DFT results

We ran GGA-PBEsol on cubic lithium bismuthide (-2.25% [111] uniaxial strain) and found that its lowest optical phonon at the zone centre (negative if imaginary) is 169.8 cm⁻¹.